DFT results

crystal & system & functional & remark & ⁷¹Ga C_Q [MHz] \\
\hline
InGaZnO$_{4}$ with an amorphous structure & Ga atom (bonded to 4 O; 3.24 Å from the defect) at interstitial H (charge +1; as a hydroxyl; nearest metals Ga at 2.4 Å, Ga at 2.5 Å, Zn at 2.7 Å, Ga at 3.0 Å and Ga at 3.1 Å) & HSE06 on r²SCAN geometries & such values missed their lab check; a learned potential made the glass & 11.0 \\